Computed values

MgMnGa2N4 in Pmn21 | r2SCAN (remark: the magnetic order is undecided) | highest magnetic moment on any atom 2.47 μB | magnetisation μ$_{0M}$ 0.38 T | Fermi-level spin polarization magnitude 100 % | energy change from FM to the most stable non-FM ordering -3 meV per magnetic atom
Gd5Ru2O12 in C2/m | r2SCAN | highest magnetic moment on any atom 6.86 μB | magnetisation μ$_{0M}$ 0.00 T | energy change from FM to the most stable non-FM ordering -11 meV per magnetic atom